Computed values

wurtzite InAs
functional: DFT (PBE)
average nearest-neighbor distance: 2.671 angstrom
lattice parameter along the a axis: 4.356 angstrom
lattice constant c: 7.158 angstrom
average In-site bond length (4 nearest neighbors): 2.673 angstrom
experimental value: a = 4.274 Å (wurtzite)

Fe2PBi [P-6m2], at a pressure of 5 GPa
functional: DFT (PBE)
average nearest-neighbor distance: 2.389 angstrom

In4P3As [Amm2], strained +3% in shear between [100] and [001]
functional: DFT (PBE)
average nearest-neighbor distance: 2.586 angstrom
shortest In nearest-neighbour distance: 2.577 angstrom
distance from indium to the furthest atom in its first coordination sphere: 2.654 angstrom

MgZn2O3 [Imm2], +1.8% shear strain between [001] and [100]
functional: DFT (PBE)
average nearest-neighbor distance: 1.989 angstrom
shortest O nearest-neighbour distance: 1.977 angstrom
distance from oxygen to the furthest atom in its first coordination sphere: 2.013 angstrom

H2PtO2 [P-3m1], in the H2NiO2 lattice
functional: rev-vdW-DF2
average nearest-neighbor distance: 1.237 angstrom
average Pt-site bond length (6 nearest neighbors): 2.190 angstrom

Li2TiWO6 [R3], in the Li2HfWO6 lattice
functional: DFT (PBE)
average nearest-neighbor distance: 1.908 angstrom
average Ti-site bond length (6 nearest neighbors): 2.037 angstrom

Ge3Si7 [Cm], +2% biaxial strain in the (100) plane, other dimensions held
functional: DFT (PBE)
average nearest-neighbor distance: 2.413 angstrom
shortest Ge nearest-neighbour distance: 2.446 angstrom
distance from germanium to the furthest atom in its first coordination sphere: 2.494 angstrom

BP [F-43m], in the BAs lattice
functional: DFT (LDA)
average nearest-neighbor distance: 2.056 angstrom
average P-site bond length (4 nearest neighbors): 2.056 angstrom

Ir3Rh [C2/m], strained +1.12% in shear between [100] and [010]
functional: DFT (PBEsol)
average nearest-neighbor distance: 2.682 angstrom
shortest Rh nearest-neighbour distance: 2.691 angstrom
distance from rhodium to the furthest atom in its first coordination sphere: 2.725 angstrom

NaGaBiI [P6_3mc], in the InGaBiI lattice
functional: DFT (PBE)
average nearest-neighbor distance: 2.850 angstrom
average Na-site bond length (4 nearest neighbors): 3.057 angstrom

CdSnO2 [P4mm]
functional: rev-vdW-DF2
average nearest-neighbor distance: 2.224 angstrom
lattice parameter along the a axis: 3.973 angstrom
average Cd-site bond length (4 nearest neighbors): 2.235 angstrom

FePdNi2 [Pmm2], strained +0.75% in shear between [010] and [100]
functional: DFT (PBEsol)
average nearest-neighbor distance: 2.496 angstrom
shortest Ni nearest-neighbour distance: 2.444 angstrom
distance from nickel to the furthest atom in its first coordination sphere: 2.672 angstrom

PbZrO3 [Pnma], ε = +3% along [010], all other strain components zero
functional: DFT (PBEsol)
average nearest-neighbor distance: 2.200 angstrom
shortest Zr nearest-neighbour distance: 2.103 angstrom
distance from zirconium to the furthest atom in its first coordination sphere: 2.150 angstrom

GaAlO3 [Cm], under biaxial strain of -2.25% in the (100) plane, other dimensions fixed
functional: DFT (PBEsol)
average nearest-neighbor distance: 1.805 angstrom
shortest Ga nearest-neighbour distance: 1.804 angstrom
distance from gallium to the furthest atom in its first coordination sphere: 2.032 angstrom

Ge2Si3 [C2/m], in the Sn2Si3 lattice
functional: DFT (r2SCAN)
average nearest-neighbor distance: 2.513 angstrom
average Ge-site bond length (4 nearest neighbors): 2.574 angstrom

IrCoGeSi [P21], +2% uniaxial strain along [001], other dimensions held
functional: DFT (r2SCAN)
average nearest-neighbor distance: 2.314 angstrom
shortest Si nearest-neighbour distance: 2.290 angstrom
distance from silicon to the furthest atom in its first coordination sphere: 3.129 angstrom